Crystal; Case; Method; Remark; Infrared intensity (per cell, field normal to the surface) [km/mol]
α-cristobalite SiO2(101) with 4.9 single silanols per nm²; "band of the wag of SiH2 bonded to two O (mixed with the Si-O stretch of OH bonded to Si; one mode per cell) at the reacting site after the step O-SiH3* + H2O → O-SiH2(OH)* + H2 (earlier: SiH3(NiPr2) binds at O-H and loses NiPr2 as HNiPr2), 1.6 nm² cell"; r2SCAN+rVV10; "not checked against measurements; the product may have lower forms"; 8.2
(0001) surface of β-Si3N4 bearing 6.0 NH2 and 6.0 NH per square nanometer; band of the antisymmetric C-H stretch of CH3 bonded to N (2 modes per cell) at the reacting site after the step N-H* + SiMe2(NMe2)2 → N-SiMe2(NMe2)* + HNMe2, 1.5 nm² cell; rev-vdW-DF2; "not checked against measurements; the product may have lower forms"; 4.6
otherwise H-covered Si(111); band of the antisymmetric P-H stretch of PH2 bonded to Si (one mode per cell) at the reacting site after the step PH3(g) → PH2* + H* (at two neighbouring top atoms (bare Si and bare Si)), 1.2 nm² cell; r2SCAN+rVV10; "not checked against measurements; this method's intensities are noisy on Si and Ge, and weak ones by twofold or more; the product may have lower forms"; 0.0
hydroxylated monoclinic HfO2(-111), with 2.3 terminal OH and 2.3 bridging OH per nm²; "band of the skeletal bend at CH bonded to two C (mixed with the skeletal bend at C bonded to two C and N; the 2nd highest in wavenumber of 3 such; 2 modes per cell) at the reacting site after the step OH* + aniline → NHPh* + H2O, 1.3 nm² cell"; rev-vdW-DF2; "not checked against measurements; the product may have lower forms"; 0.7